DFT results

Ga5Hf2Mo (space group I4/mmm, no. 139), neutral antisite gallium on the molybdenum sublattice (Ga_Mo), 32-atom cell
functional: r²SCAN+SOC
mean density of states in a window of roughly ±0.4 eV centred on E_F: 0.379 states/eV per atom